Calculated properties

[HSE12s] In₃GaAl₂As₂P₄ in No. 8 (remark: doubtful: it includes the strain energy of another functional's geometry): E_mix (ref. In₃GaAl₂As₆ and In₃GaAl₂P₆, both Cm) = 0.151 meV per atom